Simulation summary

| Formula | Symmetry | Method | Result |
|---|---|---|---|
| Ca6Ir2Au | Immm | r²SCAN | ΔHf -0.43 eV/atom |
| orthorhombic PtAgZn2 | Pmmm | r²SCAN | reflectivity (450 nm) 47 %; reflectivity (550 nm) 62 %; reflectivity (633 nm) 73 %; reflectivity (650 nm) 75 % |